Computed values

With r2SCAN on r2SCAN+rVV10 geometries, we obtain for a surface Si atom (bonded to O and 3 C; 1.4 Å below the surface's top heavy atom; one of 3 alike) of amorphous SiO2 with 2.1 OSiMe3 and 2.1 OH per nm² (remark: one small patch, and a learned potential made the glass; the surface is metastable, as it has a lower form) a Bader atomic charge q(Si) in the electronic ground state of 2.91 e, a q_Bader(Si) with the core hole (hole charge included) of 2.19 e and a peak-to-peak variation of the initial-state silicon 2p3/2 shift among like atoms of 0.28 eV. With a collision-limit estimate on CCSD(T)//PBE0-D3(BJ), we obtain for the gas-phase reaction GaBr3(OMe2) → GaBr3 + Me2O (remark: not checked against measurements) a log10 of the upper-bound first-order rate constant (s⁻¹) in the high-pressure limit at 200 °C of 7.0, a log10 of the upper-bound first-order rate constant (s⁻¹) in the high-pressure limit at 300 °C of 8.9 and a log10 of the upper-bound first-order rate constant (s⁻¹) in the high-pressure limit at 400 °C of 10.2. With HSE06 on r2SCAN geometries, we obtain for a Zn atom (neighbours O at 1.93, 1.94 and 2.12 Å; H at 1.64 Å; nearest metal Zn at 2.90 Å; 1.64 Å from the defect) at an O vacancy holding one H (charge +1; as H on metal; the missing O was bonded to 4 Zn; nearest metals Zn at 2.1 Å, Zn at 2.3 Å, Zn at 2.4 Å, Zn at 2.6 Å and Zn at 3.3 Å) in amorphous In-Ga-Zn oxide (In:Ga:Zn = 1:1:4) (remark: such values missed their lab check; a learned potential made the glass; includes a lasting rearrangement of the glass) a ⁶⁷Zn C_Q of 22.6 MHz and an electric-field-gradient (EFG) asymmetry η of 0.59. With r2SCAN with a full core hole, we obtain for an O atom (neighbours Zn at 1.83 Å (which has 3 O), In at 2.09 Å (5 O), In at 2.11 Å (6 O); 2.98 Å from the defect) at an O vacancy (charge +2; the missing O was bonded to 2 In and 2 Zn; nearest metals Zn at 1.9 Å, In at 2.2 Å, In at 2.3 Å, Zn at 2.5 Å and In at 3.6 Å) in amorphous In-Ga-Zn oxide (In:Ga:Zn = 3:1:2) (remark: such values missed their lab check; a learned potential made the glass) an O K-edge XANES onset shift (same atom, with defect minus without) of 0.14 eV and a change in oxygen K-edge X-ray absorption centroid energy from that of the same atom without the defect of 0.06 eV. Calculations on the gas-phase dissociation AlCl2(Me-amd)⁺ → AlCl(Me-amd) + Cl⁺ (Me-amd: N,N'-dimethylacetamidinato) with ωB97M-V//ωB97X-D3(BJ) (remark: not checked against measurements) yield a ΔE_diss(0 K) of 10.12 eV. Calculations on CH3CNCH3_ad → CH3NCCH2_ad + H_ad on the (010) facet of ScSi terminated by both Sc and Si (axis lengths c < a < b) with optB88-vdW//rev-vdW-DF2 (remark: the same calculation in rev-vdW-DF2 missed its lab check; the program warned about an electronic state) yield a forward activation barrier from the adsorbed reactant of 0.76 eV. Calculations on clean GaAs(110) with adsorbed HBr (coverage 0.74 per nm², reacted: split into Br (on Ga) and H (on As), 1 Br-H bond opened) with r2SCAN+rVV10 (remark: this method missed its lab check; other products may be lower) yield a reactive adsorption energy relative to the gas-phase molecule (negative = exothermic) of -1.25 eV. Calculations on the decomposition of chemisorbed or physisorbed CH3OH to surface-bound CH2OH and H on Co/Si-terminated CoSi(100) with rev-vdW-DF2 yield a length of the breaking C-H bond in the transition state of 1.75 Å, an imaginary frequency of the transition state (magnitude, rigid slab) of 598 cm-1, a Q_ads^TS (Bader, net) of -0.13 e and an E_ZPE(TS) − E_ZPE(IS) of -0.17 eV.